Relaxed structures from a DFT study of these cases:
- H2O adsorbed on a full inhibitor layer of (dimethylamino)trimethylsilane (bound by SiMe3(NMe2) + H* → SiC3H9* + C2H7N; 2.8 per nm²) on wurtzite CoO(0001) with 5.7 bridging OH per nm² (a model of cobalt's native oxide)
- the reaction C3H9OSi* + H2O → C3H10OSi + OH* at a full inhibitor layer of (dimethylamino)trimethylsilane (bound by SiMe3(NMe2) + H* → SiC3H9* + C2H7N; 2.8 per nm²) on wurtzite CoO(0001) with 5.7 bridging OH per nm² (a model of cobalt's native oxide)
- the reaction C3H9Si* + H2O → C3H10OSi + H* at a full inhibitor layer of (dimethylamino)trimethylsilane (bound by SiMe3(NMe2) + H* → SiC3H9* + C2H7N; 2.8 per nm²) on wurtzite CoO(0001) with 5.7 bridging OH per nm² (a model of cobalt's native oxide)

They can include metastable forms and reference structures, such as a clean host or a free molecule. Learned potentials proposed many of the starting structures, and made any amorphous part.

A slab (C12Co48H48O56Si4), relaxed in r2SCAN+rVV10 with the first 40 atoms held:
168
Lattice="12.7368 0 0 -6.3684 11.0304 0 0 0 27.5" pbc="T T F"
H 1.754 0.906 6
H 8.122 0.905 6.001
H 0.161 3.662 6
H 6.529 3.664 6.001
H -1.429 6.42 6.001
H 4.937 6.42 6
H -3.023 9.176 6.001
H 3.343 9.177 6.001
O 1.616 0.841 6.953
O 7.983 0.842 6.953
O 4.662 0.851 7.036
O 11.029 0.853 7.035
O 0.023 3.599 6.952
O 3.07 3.609 7.035
O 6.391 3.6 6.953
O 9.437 3.61 7.036
O -1.568 6.356 6.953
O 1.477 6.366 7.035
O 4.799 6.357 6.953
O 7.845 6.368 7.035
O -3.161 9.113 6.953
O -0.115 9.124 7.035
O 3.206 9.114 6.953
O 6.253 9.125 7.036
Co -0.131 1.685 7.573
Co 6.237 1.686 7.574
Co -1.722 4.443 7.574
Co 4.645 4.444 7.574
Co -3.314 7.199 7.574
Co 3.053 7.201 7.574
Co -4.906 9.958 7.574
Co 1.461 9.959 7.574
Co 3.227 1.888 7.74
Co 9.595 1.89 7.74
Co 1.635 4.645 7.739
Co 8.002 4.647 7.74
Co 0.044 7.403 7.741
Co 6.411 7.405 7.739
Co -1.549 10.16 7.74
Co 4.818 10.162 7.739
O -0.054 1.827 9.517
O 6.316 1.829 9.517
O -1.642 4.589 9.514
O 4.724 4.588 9.516
O -3.239 7.343 9.518
O 3.13 7.343 9.518
O -4.825 10.104 9.514
O 1.543 10.103 9.515
O 3.222 1.868 9.702
O 9.589 1.868 9.702
O 1.617 4.621 9.702
O 7.987 4.624 9.702
O 0.038 7.381 9.702
O 6.403 7.382 9.701
O -1.565 10.137 9.702
O 4.803 10.138 9.702
Co 1.566 0.926 10.106
Co 7.934 0.926 10.106
Co -0.033 3.678 10.121
Co 6.337 3.681 10.12
Co -1.618 6.442 10.106
Co 4.748 6.441 10.107
Co -3.215 9.195 10.122
Co 3.153 9.194 10.122
Co 4.788 0.94 10.416
Co 11.155 0.939 10.418
Co 3.192 3.702 10.414
Co 9.562 3.703 10.412
Co 1.603 6.452 10.418
Co 7.969 6.455 10.418
Co 0.01 9.217 10.411
Co 6.378 9.218 10.41
O 1.578 0.862 12.026
O 7.946 0.859 12.027
O -0.038 3.592 12.043
O 6.332 3.593 12.042
O -1.607 6.378 12.026
O 4.762 6.374 12.028
O -3.222 9.109 12.043
O 3.149 9.109 12.044
O 4.767 0.9 12.405
O 11.133 0.9 12.407
O 3.186 3.684 12.39
O 9.555 3.686 12.388
O 1.583 6.416 12.407
O 7.949 6.417 12.407
O 0.003 9.199 12.387
O 6.371 9.201 12.386
Co 0.058 1.81 12.736
Co 6.428 1.811 12.736
Co -1.53 4.606 12.724
Co 4.84 4.601 12.725
Co -3.126 7.327 12.737
Co 3.245 7.327 12.737
Co -4.714 10.12 12.724
Co 1.655 10.117 12.726
Co 3.059 1.769 13.033
Co 9.425 1.771 13.03
Co 1.443 4.523 13.038
Co 7.812 4.525 13.039
Co -0.125 7.286 13.03
Co 6.242 7.287 13.027
Co -1.739 10.04 13.037
Co 4.629 10.04 13.04
O 1.422 2.625 14.061
O 7.793 2.627 14.061
O -1.76 8.143 14.061
O 4.611 8.143 14.062
O -0.225 5.346 14.183
O 6.144 5.34 14.184
O -3.408 10.863 14.184
O 2.958 10.858 14.185
H 1.33 2.498 15.009
H 7.701 2.499 15.008
H -1.85 8.019 15.009
H 4.52 8.015 15.009
H -0.964 2.501 15.255
H 5.409 2.493 15.264
H 3.91 3.42 15.343
H 10.275 3.429 15.347
H -4.143 8.016 15.266
H 2.229 8.011 15.271
H 0.729 8.935 15.345
H 7.096 8.945 15.343
Si -0.53 4.932 15.741
Si 5.836 4.928 15.742
Si -3.712 10.45 15.742
Si 2.652 10.447 15.743
C -1.471 3.304 15.801
C 4.898 3.298 15.804
C -4.653 8.822 15.804
C 1.717 8.816 15.807
H 0.628 0.828 16.082
H 6.992 0.828 16.067
H -2.557 6.344 16.075
H 3.807 6.339 16.065
H 1.838 4.24 16.21
H 8.197 4.222 16.236
H 5.015 9.743 16.23
H -1.341 9.762 16.207
C 1.574 0.681 16.61
C 7.932 0.676 16.606
C -1.614 6.194 16.608
C 4.747 6.188 16.603
H 2.08 1.645 16.719
H 8.439 1.639 16.724
C 1.07 4.833 16.711
C 7.433 4.837 16.718
H -1.106 7.157 16.719
H 5.253 7.152 16.72
C -2.111 10.351 16.711
C 4.251 10.356 16.716
H 11.038 0.33 16.825
H -1.621 2.967 16.832
H 4.741 2.967 16.835
H 1.479 5.839 16.845
H 7.852 5.841 16.825
H -4.81 8.491 16.836
H 1.559 8.487 16.84
H 4.664 0.326 16.85
H 1.325 0.334 17.618
H 7.67 0.326 17.609
H -1.867 5.847 17.614
H 4.486 5.84 17.607
H 0.912 4.408 17.706
H 7.268 4.44 17.723
H -2.267 9.919 17.704
H 4.089 9.956 17.721

A slab (C12Co48H50O57Si4), relaxed in r2SCAN+rVV10 with the first 40 atoms held:
171
Lattice="12.7368 0 0 -6.3684 11.0304 0 0 0 27.5" pbc="T T F"
H 1.754 0.906 6
H 8.122 0.905 6.001
H 0.161 3.662 6
H 6.529 3.664 6.001
H -1.429 6.42 6.001
H 4.937 6.42 6
H -3.023 9.176 6.001
H 3.343 9.177 6.001
O 1.616 0.841 6.953
O 7.983 0.842 6.953
O 4.662 0.851 7.036
O 11.029 0.853 7.035
O 0.023 3.599 6.952
O 3.07 3.609 7.035
O 6.391 3.6 6.953
O 9.437 3.61 7.036
O -1.568 6.356 6.953
O 1.477 6.366 7.035
O 4.799 6.357 6.953
O 7.845 6.368 7.035
O -3.161 9.113 6.953
O -0.115 9.124 7.035
O 3.206 9.114 6.953
O 6.253 9.125 7.036
Co -0.131 1.685 7.573
Co 6.237 1.686 7.574
Co -1.722 4.443 7.574
Co 4.645 4.444 7.574
Co -3.314 7.199 7.574
Co 3.053 7.201 7.574
Co -4.906 9.958 7.574
Co 1.461 9.959 7.574
Co 3.227 1.888 7.74
Co 9.595 1.89 7.74
Co 1.635 4.645 7.739
Co 8.002 4.647 7.74
Co 0.044 7.403 7.741
Co 6.411 7.405 7.739
Co -1.549 10.16 7.74
Co 4.818 10.162 7.739
O 6.313 1.802 9.521
O -0.039 1.853 9.51
O -1.64 4.603 9.509
O 4.724 4.565 9.515
O -3.259 7.329 9.522
O 3.132 7.364 9.531
O -4.798 10.115 9.503
O 1.555 10.062 9.525
O 3.225 1.853 9.705
O 9.532 1.895 9.689
O 1.639 4.636 9.703
O 7.95 4.634 9.696
O 6.389 7.349 9.69
O 0.048 7.374 9.703
O -1.542 10.12 9.704
O 4.789 10.146 9.713
Co 1.566 0.931 10.121
Co 7.918 0.878 10.118
Co -0.019 3.71 10.111
Co 6.328 3.651 10.132
Co 4.73 6.419 10.102
Co -1.619 6.459 10.104
Co -3.196 9.185 10.111
Co 3.144 9.187 10.214
Co 11.13 0.989 10.333
Co 6.398 9.198 10.323
Co 4.786 0.916 10.43
Co 3.193 3.686 10.423
Co 9.541 3.743 10.377
Co 7.954 6.449 10.443
Co 1.611 6.462 10.445
Co 0.022 9.198 10.453
O 7.973 0.749 12.035
O 1.527 0.841 12.039
O 6.347 3.522 12.049
O -0.027 3.651 12.028
O 4.741 6.301 12.019
O -1.6 6.412 12.021
O -3.207 9.095 12.027
O 3.24 9.164 12.166
O 11.059 1.069 12.327
O 6.427 9.119 12.292
O 4.752 0.866 12.421
O 3.17 3.648 12.395
O 9.515 3.799 12.351
O 1.625 6.449 12.437
O 7.915 6.409 12.443
O 0.022 9.179 12.422
Co 6.448 1.727 12.728
Co 0.045 1.874 12.719
Co 4.841 4.526 12.738
Co -1.53 4.646 12.711
Co -3.144 7.316 12.735
Co -4.693 10.092 12.721
Co 4.834 10.183 12.664
Co 9.357 1.891 12.827
Co 3.312 7.332 12.828
Co 1.68 10.064 12.949
Co 6.198 7.248 12.987
Co 3.031 1.728 13.058
Co 1.459 4.542 13.056
Co 7.763 4.516 13.081
Co -0.112 7.277 13.07
Co -1.736 10.007 13.063
O 7.83 2.534 14.045
O 1.402 2.626 14.064
O -1.804 8.123 14.067
O -0.23 5.343 14.193
O -3.452 10.822 14.206
O 6.11 5.142 14.251
O 4.687 7.76 14.299
O 4.919 10.321 14.675
O 2.345 10.631 14.703
H 4.882 9.333 14.806
H 3.955 10.578 14.8
H 7.859 2.172 14.936
H 1.271 2.46 15.001
H 4.7 7.088 14.986
H -1.923 8.013 15.014
H 5.27 2.252 15.079
H -1.027 2.417 15.105
H -4.224 7.934 15.132
H 10.205 3.337 15.174
H 6.974 8.799 15.245
H 3.806 3.23 15.268
H 0.145 8.626 15.422
C 4.794 3.021 15.697
C -1.553 3.206 15.651
Si -0.642 4.851 15.71
H 1.672 7.792 15.723
C -4.77 8.701 15.692
Si -3.889 10.362 15.729
Si 5.784 4.618 15.773
H 0.385 0.664 15.923
H -2.737 6.17 15.908
C 0.991 8.559 16.113
Si 1.911 10.187 16.209
H 6.423 0.81 16.332
H 8.132 3.884 16.282
H 1.698 4.178 16.301
H 3.71 5.979 16.277
H -1.553 9.719 16.404
C 1.292 0.543 16.521
C -1.845 6.033 16.527
H 1.758 1.517 16.703
H 4.635 2.599 16.694
H 11.001 2.832 16.664
C 4.687 5.804 16.739
H -1.404 7.01 16.738
H 7.826 8.324 16.711
C 7.356 4.472 16.775
C 0.885 4.722 16.788
C -2.397 10.249 16.85
H 7.765 5.473 16.943
H 5.163 6.769 16.937
C 7.249 0.517 16.981
H 1.264 5.717 17.033
H 3.993 9.068 17.022
H 4.327 0.217 17.112
H 0.618 8.215 17.081
H 7.876 1.399 17.153
C 3.392 9.927 17.329
H 4.05 10.799 17.35
H 0.979 0.158 17.497
H -2.183 5.618 17.482
H 0.662 4.213 17.73
H 4.481 5.351 17.714
H 7.163 4.028 17.755
H -2.656 9.739 17.782
H 6.824 0.23 17.946
H 3.05 9.742 18.352

A slab (C12Co48H50O57Si4), relaxed in r2SCAN+rVV10 with the first 40 atoms held:
171
Lattice="12.7368 0 0 -6.3684 11.0304 0 0 0 27.5" pbc="T T F"
H 1.754 0.906 6
H 8.122 0.905 6.001
H 0.161 3.662 6
H 6.529 3.664 6.001
H -1.429 6.42 6.001
H 4.937 6.42 6
H -3.023 9.176 6.001
H 3.343 9.177 6.001
O 1.616 0.841 6.953
O 7.983 0.842 6.953
O 4.662 0.851 7.036
O 11.029 0.853 7.035
O 0.023 3.599 6.952
O 3.07 3.609 7.035
O 6.391 3.6 6.953
O 9.437 3.61 7.036
O -1.568 6.356 6.953
O 1.477 6.366 7.035
O 4.799 6.357 6.953
O 7.845 6.368 7.035
O -3.161 9.113 6.953
O -0.115 9.124 7.035
O 3.206 9.114 6.953
O 6.253 9.125 7.036
Co -0.131 1.685 7.573
Co 6.237 1.686 7.574
Co -1.722 4.443 7.574
Co 4.645 4.444 7.574
Co -3.314 7.199 7.574
Co 3.053 7.201 7.574
Co -4.906 9.958 7.574
Co 1.461 9.959 7.574
Co 3.227 1.888 7.74
Co 9.595 1.89 7.74
Co 1.635 4.645 7.739
Co 8.002 4.647 7.74
Co 0.044 7.403 7.741
Co 6.411 7.405 7.739
Co -1.549 10.16 7.74
Co 4.818 10.162 7.739
O -0.055 1.827 9.518
O 6.286 1.882 9.522
O -1.628 4.582 9.511
O 4.734 4.599 9.524
O -3.246 7.333 9.518
O 3.106 7.375 9.522
O -4.815 10.106 9.508
O 1.513 10.136 9.517
O 9.597 1.804 9.693
O 3.183 1.895 9.692
O 1.622 4.641 9.703
O 7.998 4.599 9.712
O 6.39 7.34 9.687
O 0.011 7.39 9.706
O -1.569 10.143 9.692
O 4.809 10.088 9.707
Co 1.559 0.923 10.121
Co 7.888 0.957 10.108
Co -0.015 3.682 10.124
Co -1.631 6.431 10.126
Co 4.717 6.45 10.125
Co -3.209 9.188 10.11
Co 3.11 9.221 10.134
Co 6.324 3.71 10.21
Co 11.179 0.896 10.387
Co 4.753 0.956 10.371
Co 3.198 3.726 10.43
Co 9.583 3.653 10.357
Co 7.962 6.443 10.413
Co 1.583 6.472 10.421
Co -0.003 9.227 10.424
Co 6.411 9.169 10.374
O 1.573 0.847 12.039
O 7.844 1.024 12.031
O -0.004 3.586 12.04
O -1.658 6.331 12.045
O 4.659 6.467 12.035
O -3.2 9.113 12.025
O 3.046 9.272 12.072
O 6.371 3.749 12.156
O 4.686 0.913 12.337
O 9.652 3.512 12.329
O 6.482 9.111 12.346
O 11.219 0.807 12.409
O 3.204 3.73 12.396
O 1.539 6.456 12.412
O 7.908 6.45 12.402
O -0.01 9.23 12.395
Co 6.276 1.91 12.741
Co -3.153 7.339 12.738
Co 3.158 7.441 12.734
Co 0.091 1.822 12.772
Co -1.51 4.556 12.755
Co 4.821 4.719 12.832
Co 4.76 9.934 12.809
Co -4.67 10.115 12.759
Co 1.561 10.271 12.798
Co 9.509 1.648 12.889
Co 8.028 4.544 12.89
Co 3.04 1.81 13.022
Co -0.182 7.296 13.029
Co -1.755 10.064 13.033
Co 1.445 4.558 13.055
Co 6.205 7.248 13.119
O 4.527 8.304 14.008
O 1.438 2.668 14.072
O -1.782 8.16 14.054
O -0.257 5.344 14.191
O -3.403 10.88 14.185
O 8.882 0.301 14.316
O 5.738 5.649 14.389
H 7.519 1.39 14.739
O 6.846 2.098 14.667
O 8.342 4.116 14.738
H 7.424 2.971 14.782
H 1.374 2.557 15.024
H -1.874 8 14.997
H 4.476 8.259 14.965
H 2.118 8.428 15.183
H -0.824 2.499 15.254
H 3.474 3.75 15.319
H 7.941 4.785 15.298
H -4.103 8.12 15.369
H 10.332 3.284 15.473
H 5.18 10.31 15.453
H 7.159 9.047 15.647
H 4.975 2.871 15.664
H 0.728 9.363 15.734
C -1.373 3.243 15.84
Si -0.629 4.958 15.751
H -2.786 6.188 15.808
Si -3.609 10.545 15.783
Si 5.301 5.318 15.932
C 1.782 9.149 15.936
Si 2.732 10.763 15.85
C 4.347 3.707 15.979
H 3.328 6.844 16.026
C -4.539 8.923 15.97
H 0.771 0.965 16.182
H 4.993 0.37 16.349
H -1.333 9.64 16.322
C 4.547 10.612 16.291
H 1.721 4.474 16.482
C -1.925 6.103 16.476
H 11.272 0.555 16.633
C -1.936 10.5 16.619
C 1.746 0.825 16.656
H 2.272 1.783 16.697
C 4.199 6.652 16.652
H -1.537 7.101 16.71
C 0.894 5.1 16.823
H 1.251 6.133 16.832
H 4.742 7.591 16.809
H -1.402 2.894 16.878
H 1.846 8.669 16.916
H 8.756 1.915 16.98
H 3.991 3.502 16.994
H 7.46 6.016 17.012
H -4.559 8.587 17.012
H 7.283 0.946 17.086
C 8.372 0.9 17.119
H 7.272 4.255 17.113
C 6.735 5.205 17.145
H 4.707 9.904 17.11
H -2.294 5.683 17.417
H 3.827 6.338 17.632
H 1.554 0.52 17.689
H -2.028 10.48 17.708
H 0.669 4.819 17.856
H 8.664 0.57 18.121
H 6.329 5.312 18.155

A slab (C12Co48H48O56Si4), relaxed in r2SCAN+rVV10 with the first 40 atoms held:
168
Lattice="12.7368 0 0 -6.3684 11.0304 0 0 0 27.5" pbc="T T F"
H 1.754 0.906 6
H 8.122 0.905 6.001
H 0.161 3.662 6
H 6.529 3.664 6.001
H -1.429 6.42 6.001
H 4.937 6.42 6
H -3.023 9.176 6.001
H 3.343 9.177 6.001
O 1.616 0.841 6.953
O 7.983 0.842 6.953
O 4.662 0.851 7.036
O 11.029 0.853 7.035
O 0.023 3.599 6.952
O 3.07 3.609 7.035
O 6.391 3.6 6.953
O 9.437 3.61 7.036
O -1.568 6.356 6.953
O 1.477 6.366 7.035
O 4.799 6.357 6.953
O 7.845 6.368 7.035
O -3.161 9.113 6.953
O -0.115 9.124 7.035
O 3.206 9.114 6.953
O 6.253 9.125 7.036
Co -0.131 1.685 7.573
Co 6.237 1.686 7.574
Co -1.722 4.443 7.574
Co 4.645 4.444 7.574
Co -3.314 7.199 7.574
Co 3.053 7.201 7.574
Co -4.906 9.958 7.574
Co 1.461 9.959 7.574
Co 3.227 1.888 7.74
Co 9.595 1.89 7.74
Co 1.635 4.645 7.739
Co 8.002 4.647 7.74
Co 0.044 7.403 7.741
Co 6.411 7.405 7.739
Co -1.549 10.16 7.74
Co 4.818 10.162 7.739
O -0.045 1.826 9.512
O 6.318 1.833 9.516
O -1.642 4.588 9.514
O 4.723 4.591 9.515
O -3.247 7.331 9.524
O 3.122 7.346 9.521
O -4.822 10.102 9.513
O 1.544 10.108 9.514
O 3.221 1.867 9.7
O 9.589 1.868 9.699
O 1.623 4.631 9.7
O 7.985 4.627 9.704
O 0.032 7.379 9.705
O 6.406 7.378 9.703
O -1.564 10.135 9.701
O 4.803 10.133 9.701
Co 1.57 0.923 10.112
Co 7.934 0.93 10.11
Co -0.025 3.68 10.104
Co 6.336 3.684 10.123
Co -1.624 6.439 10.117
Co 4.745 6.445 10.103
Co -3.213 9.187 10.114
Co 3.151 9.198 10.126
Co 4.79 0.94 10.41
Co 11.16 0.94 10.403
Co 3.19 3.702 10.414
Co 9.558 3.703 10.408
Co 1.598 6.455 10.429
Co 7.962 6.45 10.442
Co 0.014 9.218 10.408
Co 6.381 9.215 10.408
O 1.583 0.852 12.031
O 7.945 0.874 12.03
O -0.019 3.583 12.02
O 6.324 3.606 12.043
O -1.615 6.359 12.041
O 4.749 6.388 12.026
O -3.209 9.103 12.036
O 3.145 9.129 12.05
O 4.773 0.901 12.395
O 11.141 0.912 12.385
O 3.171 3.679 12.385
O 9.542 3.685 12.382
O 1.576 6.413 12.426
O 7.931 6.416 12.445
O 0.02 9.201 12.384
O 6.376 9.203 12.382
Co 0.063 1.811 12.735
Co 6.428 1.822 12.734
Co -1.522 4.564 12.701
Co 4.818 4.608 12.706
Co -3.13 7.33 12.738
Co 3.234 7.344 12.736
Co -4.702 10.11 12.726
Co 1.661 10.14 12.743
Co 3.063 1.757 13.038
Co 9.435 1.788 13.027
Co -0.131 7.285 13.013
Co 6.225 7.293 13.032
Co -1.722 10.037 13.018
Co 4.64 10.058 13.024
Co 1.433 4.511 13.062
Co 7.786 4.52 13.081
O 1.424 2.611 14.058
O 7.783 2.643 14.073
O -1.737 8.14 14.072
O 4.612 8.164 14.058
O -0.234 5.271 14.186
O 6.063 5.298 14.224
O -3.38 10.838 14.174
O 2.987 10.934 14.174
H 1.289 2.519 15.003
H 7.69 2.536 15.023
H -3.053 6.158 15.019
H 4.503 8.032 15.003
H -1.805 8.094 15.03
H 5.33 2.399 15.08
H 3.736 3.17 15.156
H 9.512 4.414 15.232
H -4.165 7.993 15.294
H 2.251 8.174 15.361
H 7.124 8.994 15.369
H 0.791 9.144 15.506
H -0.906 2.585 15.63
C 4.724 3.126 15.632
C -2.736 5.31 15.633
H 3.354 6.124 15.585
Si 5.501 4.841 15.696
Si -0.877 5.076 15.681
Si -3.615 10.407 15.739
C -4.629 8.828 15.825
Si 2.779 10.586 15.764
C 1.798 9.002 15.914
H -1.127 10.36 15.909
H 5.144 9.812 16.109
H 0.8 0.825 16.222
H 7.182 1.027 16.285
C 4.14 5.969 16.331
C -0.645 3.35 16.37
H 4.582 2.732 16.644
H -3.128 5.468 16.641
C -1.954 10.199 16.607
C 4.431 10.449 16.637
H 11.258 0.406 16.734
C 1.782 0.67 16.673
C 8.191 0.883 16.684
H 2.313 1.625 16.708
H 8.723 1.84 16.677
H 0.369 3.158 16.726
H 4.515 6.946 16.655
H -0.33 7.312 16.663
H 7.615 4.101 16.825
H 0.969 6.162 16.924
C -0.119 6.268 16.903
H -4.796 8.516 16.861
C 6.838 4.845 17.002
H 1.687 8.685 16.954
H 7.323 5.823 17.051
H -1.821 9.207 17.051
H -1.311 3.214 17.229
H 3.671 5.511 17.208
H -1.838 10.926 17.415
H 4.309 10.047 17.647
H 1.615 0.351 17.706
H 8.077 0.591 17.733
H -0.494 6.073 17.911
H 6.397 4.638 17.981

A slab (C9Co48H40O56Si3), relaxed in r2SCAN+rVV10 with the first 40 atoms held:
156
Lattice="12.7368 0 0 -6.3684 11.0304 0 0 0 27.5" pbc="T T F"
H 1.754 0.906 6
H 8.122 0.905 6.001
H 0.161 3.662 6
H 6.529 3.664 6.001
H -1.429 6.42 6.001
H 4.937 6.42 6
H -3.023 9.176 6.001
H 3.343 9.177 6.001
O 1.616 0.841 6.953
O 7.983 0.842 6.953
O 4.662 0.851 7.036
O 11.029 0.853 7.035
O 0.023 3.599 6.952
O 3.07 3.609 7.035
O 6.391 3.6 6.953
O 9.437 3.61 7.036
O -1.568 6.356 6.953
O 1.477 6.366 7.035
O 4.799 6.357 6.953
O 7.845 6.368 7.035
O -3.161 9.113 6.953
O -0.115 9.124 7.035
O 3.206 9.114 6.953
O 6.253 9.125 7.036
Co -0.131 1.685 7.573
Co 6.237 1.686 7.574
Co -1.722 4.443 7.574
Co 4.645 4.444 7.574
Co -3.314 7.199 7.574
Co 3.053 7.201 7.574
Co -4.906 9.958 7.574
Co 1.461 9.959 7.574
Co 3.227 1.888 7.74
Co 9.595 1.89 7.74
Co 1.635 4.645 7.739
Co 8.002 4.647 7.74
Co 0.044 7.403 7.741
Co 6.411 7.405 7.739
Co -1.549 10.16 7.74
Co 4.818 10.162 7.739
O -0.067 1.815 9.522
O 6.297 1.845 9.518
O -1.643 4.58 9.515
O 4.717 4.608 9.517
O -3.195 7.363 9.502
O 3.123 7.365 9.517
O -4.836 10.093 9.52
O 1.537 10.127 9.512
O 9.6 1.844 9.704
O 3.203 1.877 9.704
O 1.612 4.629 9.702
O 7.997 4.582 9.693
O 0.045 7.397 9.698
O 6.404 7.365 9.702
O 4.811 10.123 9.709
O -1.571 10.157 9.701
Co 1.555 0.92 10.108
Co 7.92 0.948 10.114
Co -0.03 3.669 10.118
Co 6.321 3.692 10.127
Co -1.594 6.434 10.102
Co 4.726 6.456 10.119
Co -3.211 9.209 10.126
Co 3.139 9.213 10.137
Co 8.011 6.434 10.325
Co 11.153 0.917 10.446
Co 4.773 0.956 10.424
Co 3.188 3.714 10.414
Co 9.574 3.675 10.418
Co 1.606 6.465 10.42
Co 0.007 9.235 10.404
Co 6.377 9.201 10.415
O 1.559 0.84 12.029
O 7.884 0.945 12.03
O -0.031 3.58 12.039
O -1.568 6.368 12.02
O -3.227 9.113 12.046
O 6.292 3.678 12.051
O 4.712 6.443 12.051
O 3.083 9.184 12.052
O 8.057 6.385 12.294
O 4.739 0.93 12.415
O 11.129 0.861 12.446
O 3.185 3.709 12.394
O 9.586 3.653 12.397
O 1.589 6.438 12.401
O 6.363 9.147 12.423
O -0.027 9.228 12.373
Co 0.043 1.798 12.743
Co -1.513 4.597 12.733
Co -3.071 7.334 12.73
Co -4.726 10.104 12.741
Co 1.596 10.197 12.734
Co 6.375 1.896 12.756
Co 4.81 4.659 12.769
Co 6.345 7.229 12.822
Co 3.211 7.409 12.815
Co 3.028 1.791 13.013
Co 1.435 4.543 13.03
Co 7.862 4.538 13.01
Co -0.112 7.312 13.019
Co -1.755 10.063 13.044
Co 9.403 1.758 13.081
Co 4.611 10.003 13.084
O 1.416 2.629 14.054
O 7.734 2.724 14.064
O 6.215 5.544 14.077
O -1.746 8.156 14.067
O -0.214 5.357 14.175
O 4.254 8.355 14.219
O -3.434 10.848 14.189
O 2.814 10.98 14.202
H 4.857 7.91 14.822
H 1.33 2.489 15
H 7.632 2.658 15.016
H 6.162 5.508 15.035
H -1.836 8.013 15.012
H -4.156 8.006 15.219
H -0.962 2.556 15.279
H 0.603 9.059 15.298
H 7.071 8.907 15.374
H 10.307 3.51 15.495
H 2.118 8.15 15.451
Si -3.759 10.437 15.744
Si -0.45 4.972 15.752
C -4.661 8.787 15.798
Si 2.504 10.587 15.767
C -1.41 3.36 15.872
C 1.539 8.979 15.864
H 0.545 0.776 16
H 6.874 1.029 16.048
H 1.924 4.243 16.121
H -2.464 6.384 16.186
H -1.398 9.778 16.289
H 4.776 9.749 16.371
C 1.465 0.638 16.575
C 7.802 0.858 16.601
C 1.201 4.881 16.636
H 10.963 0.436 16.744
H 1.942 1.612 16.726
H 8.335 1.808 16.717
H 1.637 5.882 16.688
C -1.483 6.254 16.653
H -0.977 7.222 16.703
C -2.178 10.391 16.745
H 4.595 0.372 16.84
H -4.776 8.426 16.825
C 4.086 10.499 16.762
H -1.489 3.01 16.906
H 1.276 8.739 16.9
H 1.17 0.271 17.562
H 7.52 0.526 17.605
H 1.093 4.514 17.66
H -1.659 5.933 17.684
H -2.354 10.014 17.756
H 3.879 10.258 17.808
